- Ru in P6_3/mmc, Ir substituting for Ru at the (10-12) coherent twin boundary: RPBE on r2SCAN geometries (remark: not checked against measurements) segregation energy (on the tighter site in the fault plane, negative if bound) 0.054 eV, segregation energy (on the lowest site near the fault, negative if bound) 0.016 eV